Calculated properties

1. LiCuGa2Se4 in I-4, +0.75% strain applied along the [110] axis: PBEsol wavenumber of the lowest-lying optical phonon at the Brillouin zone centre (negative if imaginary) 62.98 cm^-1